First-principles data

When CHICO adsorbed on Ru(0001) is calculated with rev-vdW-DF2 (remark: some starts fell apart, so it may be short-lived), the C–I bond length in the adsorbate is 2.27 Å.